GaOCl in Pmmn by r2SCAN+rVV10 → mean Bader charge (Ga) 1.91 e, mean Bader charge (O) -1.32 e, mean Bader charge (Cl) -0.59 e
NaMnGe₂O₆ in C2/c by r2SCAN+U → mean Bader charge (Na) 0.89 e, mean Bader charge (Mn) 1.90 e, mean Bader charge (Ge) 2.50 e, mean Bader charge (O) -1.30 e
Sr2IrZn3Ge4 in P-4m2 by r2SCAN → mean Bader charge (Sr) 1.38 e, mean Bader charge (Ir) -1.06 e, mean Bader charge (Zn) 0.05 e, mean Bader charge (Ge) -0.46 e
Ba₄GeN₄ in P1̄ by r2SCAN → mean Bader charge (Ba) 1.31 e, mean Bader charge (Ge) 1.76 e, mean Bader charge (N) -1.75 e
Ba₃CaNp₂O₉ in C2 by r2SCAN+U → mean Bader charge (Ba) 1.59 e, mean Bader charge (Ca) 1.57 e, mean Bader charge (Np) 2.63 e, mean Bader charge (O) -1.29 e
SrCa₁₄Y in Amm2 by r2SCAN → mean Bader charge (Sr) 0.81 e, mean Bader charge (Y) -3.65 e
V3RuRh4 in Amm2 by r2SCAN → mean Bader charge (V) 1.11 e, mean Bader charge (Ru) -0.24 e, mean Bader charge (Rh) -0.77 e
Nb₆VW₅ in Immm by r2SCAN → mean Bader charge (Nb) 0.60 e, mean Bader charge (V) 0.47 e, mean Bader charge (W) -0.81 e